First-principles data

reaction SiH3N(CH3)2* → N(CH3)2* + SiH3* on Si-terminated MnP-type RhSi(011) (axes b < a < c) precovered with 10.1 F per nm², slab cell with a surface area of 1.58 nm² / harmonic transition-state theory on r2SCAN+rVV10//rev-vdW-DF2 (remark: the same calculation in rev-vdW-DF2 missed its lab check on clean surfaces' barriers; the surface itself rearranges; the layer rearranges into a lower form than its reference; it may split as it lands; the layer has a lower arrangement that the search missed; the barrier may be far too high, as the path may not begin at the reactant's lowest pose; counts from the reactant's rearranged layer; the top may be too high, as its layer is in a higher form than the reactant's; may include a further rebuilding of the surface; only an estimate, as no saddle converged; may be too fast, as any rise to the separated fragments isn't counted; further bonds break past the saddle) / log10 of the forward rate constant in s⁻¹ (200 °C) 9.4 / log10 of the forward rate constant in s⁻¹ (300 °C) 9.8 / log10 of the forward rate constant in s⁻¹ (400 °C) 10.1
adlayer of RhCp on Rh(100), slab cell with a surface area of 1.82 nm² / r2SCAN+rVV10//rev-vdW-DF2 (remark: not checked against measurements; lies above a mixture of thinner and denser layers in rev-vdW-DF2) / mean formation energy per adsorbate (2.2 per nm², against Rh(s), CH4(g) and H2(g)) 4.98 eV
the reaction MoCp(CO)2(NO)* → Mo(cyclo[CCHCHCHCH])(CO)2(NO)* + H* on Mo(321) precovered with 10.8 NH per nm², 1.67 nm² cell / harmonic transition-state theory on rev-vdW-DF2 (remark: this method missed its lab check on clean surfaces' barriers; the barrier may be far too high, as the path may not begin at the reactant's lowest pose; may be too fast, as any rise to the separated fragments isn't counted) / log10 of the reaction probability per collision from the gas (300 °C, if the layer doesn't block it) -2.1
pristine W(110), band of the W-C stretch of CH bonded to two C and W (mixed with the skeletal bend at CH bonded to two C and W; skeletal bend at C bonded to two C, N and two W; the higher in wavenumber of 2 such; one mode per cell) at the reacting site after the step aniline → NHPh* + H* (aniline dissociates at a bond to H), 1.1 nm² per periodic cell / rev-vdW-DF2 (remark: not checked against measurements; the product may have lower forms) / infrared intensity (per cell, field normal to the surface) 0.0 km/mol
Si in Fd-3m, interstitial Be at the 90° Shockley partial, Burgers vector 1/6⟨112⟩, line along ⟨110⟩, glide plane (111), core structure: glide set, with the double-period reconstruction, one defect per 15.4 Å of line / HSE06 on r2SCAN geometries (remark: not checked against measurements) / most stable charge state (at the core, Fermi level at mid-gap) 0.00 e / most stable charge state (in the bulk, Fermi level at mid-gap) 1 e / transition level above the bulk valence band (+2/0, at the core) 0.44 eV / transition level above the bulk valence band (+2/+1, in the bulk) 0.42 eV / transition level above the bulk valence band (+1/0, in the bulk) 0.89 eV
indium gallium oxide (amorphous, 1 In per 5 Ga), Ga atom (bonded to 4 O; 3.76 Å from the defect) at an O vacancy holding one H (charge -1; as H on metal; the missing O was bonded to 3 Ga; nearest metals Ga at 1.4 Å, Ga at 1.9 Å, Ga at 2.0 Å, Ga at 3.2 Å and Ga at 3.5 Å) / HSE06 on r2SCAN geometries (remark: such values missed their lab check; a learned potential made the glass; metals trap two of the electrons, and in HSE06 such forms are almost never as stable as charge +1) / quadrupole coupling C_Q of ⁷¹Ga 30.5 MHz
near-interface V_Ge in a SiO₂/Si₀.₇₅Ge₀.₂₅(001) stack (Si₀.₇₅Ge₀.₂₅ strained to the Si lattice), interface 2, 4.7 Å into the Si₀.₇₅Ge₀.₂₅, site coordinated by 1 Ge and 3 Si, Fermi level at the valence-band maximum of Si₀.₇₅Ge₀.₂₅, relative to Ge / HSE06 hybrid DFT (remark: one site in one model; the defect moves or rebonds away from this site; not converged with the cell's size; not checked against measurements) / formation energy (charge -1) 3.92 eV
wurtzite AlN in P63mc, B on Al's site next to Ca on Al's site, charge 0, spin 1/2, about Cs symmetry, nucleus: Al with 4 N at 1.88 to 1.90 Å, 4.59 Å from the atom with the most spin, mean of 2 alike / r2SCAN on HSE06 geometries (remark: the isotropic part lacks core polarization) / isotropic ²⁷Al hyperfine coupling a 3.96 MHz / axial ²⁷Al hyperfine coupling b (A∥ = a + 2b) 1.27 MHz
initially bare β-Si3N4(10-10), then modified (2 N replaced by 3 O: 0.8 per nm²), recoil ejection of Si from the surface, kick along the outward normal to the Si atom, which has 3 Si-N and 1 Si-O bonds to the surface and lies 2.20 Å below the highest atom, 1.32 nm² cell at 0 K / RPBE on r2SCAN geometries (remark: not checked against measurements) / frozen-atom removal energy (to take neutral Si far away with every atom frozen) 15.32 eV
one Se atom on free-standing graphene with a divacancy whose 4 rim atoms each carry one H / transition-state theory on HSE06-D3(BJ) on r2SCAN+rVV10 geometries (remark: not checked against measurements; the atom probably desorbs more easily than it passes; rough, by a factor of ten or more; no tunnelling) / log10 of the rate of crossing the barrier through the sheet in s⁻¹ (from where it lands, 25 °C) -25.2 / log10 of the rate of crossing the barrier through the sheet in s⁻¹ (from where it lands, 400 °C) -4.4
Ti3SiC2 in P63/mmc, O migration by the interstitial mechanism, at rest O takes a site of C and pushes that atom out / r2SCAN meta-GGA (remark: not checked against measurements; the lowest interstitial has a host atom off its site, which may take a high barrier to reach; reaching this path from the most stable site may cost more) / migration barrier for diffusion in three dimensions (without zero-point energy) 5.29 eV / migration barrier for diffusion in three dimensions (with zero-point energy) 5.29 eV
amorphous In-Ga-Zn oxide (In:Ga:Zn = 2:3:1), O atom (bonded to 2 In and 1 Ga; 2.82 Å from the defect) at an O vacancy (charge +2; the missing O was bonded to 1 In and 2 Ga; nearest metals Ga at 2.2 Å, In at 2.2 Å, Ga at 2.8 Å, Zn at 3.0 Å and In at 3.1 Å) / r2SCAN meta-GGA (remark: such values missed their lab check; a learned potential made the glass) / quadrupole coupling C_Q of ¹⁷O 5.84 MHz / field-gradient asymmetry η 0.54
scission of SiH₃N(CH₃)₂* into N(CH₃)₂* and SiH₃* on Si-terminated MoSi₂ (112) in its tetragonal form, precovered with 16.9 silicon atoms per nm², slab cell with a surface area of 1.24 nm² / harmonic transition-state theory on r2SCAN+rVV10//rev-vdW-DF2 (remark: the same calculation in rev-vdW-DF2 missed its lab check on clean surfaces' barriers; the layer has a lower arrangement that the search missed; the surface itself rearranges; the layer rearranges into a lower form than its reference; may be too fast, as any rise to the separated fragments isn't counted) / log10 of the reaction probability per collision from the gas (300 °C) 0.0
(101) surface of α-cristobalite SiO₂ with 4.9 Q³ silanols/nm², band of the Si-O stretch of OH bonded to Hf and Si (one mode per cell) at the reacting site after the step O-Hf(OMe)3* + H2O → O-Hf(OH)(OMe)2* + MeOH (earlier: Hf(OMe)4 monomer binds at O-H and loses OMe as MeOH), 1.6 nm² per periodic cell / GGA-PBEsol (remark: the product may have lower forms) / mean length of the stretching bonds 1.676 Å
interfacial Sn in the Rh(111)/Si₃N₄(0001) coincidence interface (beta polymorph of Si₃N₄), one solute atom per 1.56 nm², with Si₃N₄ strained 2% and 2% to fit a 25:3 surface-cell match at 30° rotation / GGA-PBEsol (remark: not checked against measurements; an idealized interface, with no sites tried inside the Si3N4) / segregation energy from a substitutional site in bulk Rh (negative if bound) (most stable site) -0.67 eV
amorphous In-Ga-Zn oxide (In:Ga:Zn = 4:1:1), In atom (bonded to 5 O at 2.02 to 2.36 Å), defect-free, quenched sample 6 / HSE06 on r2SCAN geometries (remark: such values missed their lab check, which had only other elements; a learned potential made the glass; the sign means little, as η is near 1) / quadrupole coupling C_Q of ¹¹⁵In -263 MHz
Zr in P63/mmc, cleavage on the (11-20) plane, cut between atomic planes 1.62 Å apart / r2SCAN meta-GGA (remark: r2SCAN probably overstates the clean faces' magnetism) / traction (at a rigid opening of 1.4 Å) 14.4 GPa / traction (at a rigid opening of 1.9 Å) 10.4 GPa / traction (at a rigid opening of 2.6 Å) 6.04 GPa / traction (at a rigid opening of 3.6 Å) 2.35 GPa
polar orthorhombic (Pca21) ZrO2 with Sc on 6.25% of the cation sites and Cl on 3.12% of the anion sites, stress-free, one quasi-random Zr30Sc2O62Cl2 cell, single domain, axis 1 the long one and 3 along the polarization as counted from fluorite / r2SCAN+rVV10 (remark: not checked against measurements) / piezoelectric constant d33 -3.5 pm/V / piezoelectric constant d31 -3.0 pm/V / piezoelectric constant d32 -3.3 pm/V / piezoelectric constant d15 -3.8 pm/V / piezoelectric constant d24 8.0 pm/V / piezoelectric constant d33,f of a clamped film (along c) -5.35 pm/V
amorphous In-Ga-Zn-O (In:Ga:Zn = 2:1:2), In atom (bonded to 4 O and 1 H; to 4 O without the defect; 1.94 Å from the defect) at an O vacancy holding one H (charge +1; as H on metal; the missing O was bonded to 2 In and 1 Ga; nearest metals In at 2.0 Å, Ga at 2.0 Å, In at 2.1 Å, Ga at 3.2 Å and Zn at 3.6 Å) / r2SCAN meta-GGA (remark: not checked against measurements; a learned potential made the glass; includes a lasting rearrangement of the glass; without the cell's charged background, about 0.2 eV higher per unit of positive charge; with the core hole its sign may differ) / initial-state In 1s binding-energy shift (relative to its element's mean in the defect-free film) 0.36 eV / initial-state In 1s binding-energy shift (relative to the same atom without the defect) 0.05 eV
amorphous In-Ga-Zn-O (In:Ga:Zn = 1:2:1), Zn atom (bonded to 4 O; 3.66 Å from the defect) at interstitial H (charge +1; as a hydroxyl; nearest metals Ga at 2.5 Å, Zn at 2.5 Å, Zn at 2.6 Å, In at 2.8 Å and Ga at 3.0 Å) / r2SCAN meta-GGA (remark: such values missed their lab check; a learned potential made the glass) / quadrupole coupling C_Q of ⁶⁷Zn 11.8 MHz / field-gradient asymmetry η 0.56
clean m-ZrO₂(1̄11), reaction Zr(SCH3)3* + CH3SH(g) → Zr(SCH3)4* + H* (on O) at a top Zr atom (originally bonded to 6 O), 1.33 nm² slab cell / RPBE//r2SCAN+rVV10 (remark: not checked against measurements; a state may be metastable) / reaction energy of the ligand's uptake -0.81 eV
hydroxylated α-Al2O3(0001), with 15.3 bridging OH per nm², reaction O-H* + O-La(OH)2* → (O)2La(OH)* + H2O (condensation; following O-H* + LaCp3 → O-La(C5H5)2* + CpH and then O-La(C5H5)2* + H2O → O-La(C5H5)(OH)* + CpH and then O-La(C5H5)(OH)* + H2O → O-La(OH)2* + CpH; the grafted La is bonded to one O and two OH of the surface), 1.37 nm² cell / r2SCAN+rVV10 / highest occupied level of the slab (before the step, relative to vacuum) -5.43 eV / lowest unoccupied level of the slab (before the step, relative to vacuum) -0.85 eV / change in the cell's outward dipole (at the transition state, from the surface before the step) 0.00 e Å
bare In₀.₅Ga₀.₅As (110) substrate, surface Ga atom (bonded to 3 As, and to Cl of the adsorbate; 0.4 Å below the adsorbate-free surface's top heavy atom) beside reacted SiH2Cl2 (split into ClH2Si (on As) and Cl (on Ga)), surface coverage 0.69 nm⁻² / r2SCAN ΔSCF on r2SCAN+rVV10 geometries (remark: its lab check passed, but had no case like this; the alloy is an ordered stand-in; its calibration, in a metal, may not carry over; other products may be lower) / core-level Ga 2p3/2 binding energy (from the vacuum level of the adsorbate-free surface, calibrated to one measured line) 1121.90 eV
monoclinic ZrO2 in P21/c, Nb on Zr's site next to interstitial O, charge -2, spin 1/2, about C1 symmetry, nucleus: Nb with 8 O at 2.04 to 2.39 Å, part of the defect and with the most spin / DD-PBE0 on HSE06 geometries (remark: transition-metal guests' couplings missed their lab check; much of the isotropic part may be the PAW potential's error; the PAW potential put a test molecule's isotropic part far off; the orbital term is left out, and may be large) / isotropic ⁹³Nb hyperfine coupling a -234 MHz
amorphous In-Zn oxide (In:Zn = 1:1), 11 non-hydroxyl O atoms (those within 4 Å of the defect) at interstitial H (charge -1; as a hydroxyl; nearest metals Zn at 2.5 Å, Zn at 2.5 Å, In at 2.6 Å, In at 2.9 Å and In at 3.1 Å) / r2SCAN meta-GGA (remark: not checked against measurements; a learned potential made the glass; it may ionize in a larger cell; metals trap two of the electrons, and in HSE06 such forms are almost never as stable as charge +1; includes a lasting rearrangement of the glass; without the cell's charged background, about 0.2 eV higher per unit of positive charge) / mean initial-state O 1s binding-energy shift (relative to the same atoms without the defect) 0.00 eV
Al3Nb in I4/mmm, interstitial N next to a vacancy of Al, vacancy on the 2b Al site, D022 structure / r2SCAN meta-GGA (remark: not checked against measurements) / formation energy relative to that of N's most stable site (extreme Al-rich limit, where a native defect costs no energy) 2.73 eV / formation energy relative to that of N's most stable site (extreme Nb-rich limit, where a native defect costs no energy) 0.32 eV / formation energy relative to that of N's most stable site (chemical potentials midway between their two extremes) 0.87 eV
gas-phase dissociative electron attachment e⁻ + InMe2(nBu) → InMe(nBu)⁻ + CH3 / CCSD(T)//ωB97X-D3(BJ) (remark: not checked against measurements) / thermochemical threshold energy at 0 K 1.36 eV
Ru(0001) surface with a 1/4 ML p(2×2) oxygen adlayer in hcp hollow sites, C atom (in C4H11NSi; bonded to 3 H and C; 3.3 Å above the adsorbate-free surface's top heavy atom) of reacted SiH3(NEt2) (split into C4H11NSi (on O and Ru) and 2 × H (on Ru)), surface coverage 0.99 nm⁻² / r2SCAN on r2SCAN+rVV10 geometries (remark: other products may be lower; the hole is probably overscreened in this small cell) / Bader charge of C (with the core hole, counting its charge) -1.12 e / adsorbate's gain of Bader electrons with the core hole (which overstates the charge transfer) 0.48
Hf-site Zn near the a-HfO₂/a-In₃GaZn₂O₈ interface, 2.0 Å deep into the amorphous HfO₂ from interface 1, 8-fold coordinated by O, Fermi level at a-In₃GaZn₂O₈ VBM, hcp Zn and hcp Hf as references / HISS (remark: one site in one model; includes a wider rearrangement of the stack; a hybrid's energy for a metal is a doubtful reference; not checked against measurements) / formation energy (charge 0) 9.23 eV
amorphous In-Ga-Zn-O (In:Ga:Zn = 1:4:1), Ga atom (bonded to 4 O; 2.78 Å from the defect) at an O vacancy holding two H (charge 0; as two H on metals; the missing O was bonded to 1 In, 1 Ga and 1 Zn; nearest metals Zn at 2.1 Å, Ga at 2.2 Å, In at 2.6 Å, Ga at 2.8 Å and Zn at 3.1 Å) / LAK on r2SCAN geometries (remark: such values missed their lab check; a learned potential made the glass; the sign means little, as η is near 1) / quadrupole coupling C_Q of ⁷¹Ga 12.9 MHz
reaction SiH₃Cl* → SiH₂Cl* + H* on Si-terminated Mo₃Si(110) precovered with 3.7 PF₃ per nm², slab cell with a surface area of 1.35 nm² / optB88-vdW//rev-vdW-DF2 (remark: the same calculation in rev-vdW-DF2 missed its lab check on clean surfaces' barriers; the layer rearranges into a higher form than its reference, and a lower one may exist) / activation barrier from the adsorbed reactant 0.25 eV / reverse activation barrier from the separately adsorbed products 0.33 eV / energy of the transition state relative to the gas-phase reactant -0.56 eV / energy of the transition state less that on the clean surface, both relative to the gas 0.70 eV
free-standing β-Ga₂O₃ (100) slab (C2/m phase) with 6 cation layers, indexed on a 12.2 × 3.0 × 5.8 Å cell, 2×1 supercell, clean, 1 Al substituting for Ga per 35 Å² cell in the outermost cation layer / PBEsol on r2SCAN+rVV10 geometries (remark: the same calculation in r2SCAN+rVV10 missed its lab check) / segregation energy from the film's middle (negative if favorable) 0.286 eV per Al